First-principles data

crystal; space group; case; expt.; method; remark; mean electron effective mass [m_e]
Li5PS4Cl2; Amm2; -4.5% uniaxial strain along [010], other dimensions held; -; DFT-PBEsol; -; 1.18
NaBaTiBiO6; F-43m; +0.5% biaxial strain in the (001) plane; -; SCAN+rVV10; doubtful; 0.35
Zr3PtS6Se2; P3m1; -; -; rev-vdW-DF2; doubtful: the gap is so narrow that the bands may be inverted; 0.55
C5N4; R3c; at 2 GPa; -; HSE06+D3; -; 1.79
K2PbSnO4; P-6m2; -; -; DFT-r2SCAN; -; 0.65
CdPO2F; P21/m; -; -; r2SCAN+D3(BJ); -; 1.24
C2H8ClN5O; P-1; -4.5% uniaxial strain along [001], other dimensions held; -; optB86b-vdW; doubtful; 4.85
Li2SnF6; R3; on the lattice of Li2PbF6; -; DFT-HSE06; -; 0.81
SrCu6F8; R-3; -; -; DFT-r2SCAN; -; 1.09
CS2; P42/mnm; at 0.5 GPa; -; TM; doubtful; 1.07
Mg3Cd2ZnO6; P3m1; -; -; DFT-HSE06; -; 0.40
SiSeO; P3_1; -; -; TASK; -; 1.20
N-Nb2O5; C2/m; -3.6% biaxial strain in the (001) plane; Nb2O5 (α): electron mass 4 m_e (oxygen-deficient, n-type, Seebeck effect); r2SCAN+D3(BJ)-ATM; doubtful: the cell isn't fully relaxed; 0.87
Zn3GeS4; Pmm2; -; -; AM05; -; 0.56
strontia (SrO); P6_3/mmc; +1% biaxial strain in the (11-20) plane; unstrained SrO (Fm-3m): electron mass 0.77 m_e (polaron, Hall mobility); DFT-r2SCAN; doubtful; 0.72
CsGeSbBr6; P312; -; -; DFT-r2SCAN; -; 0.71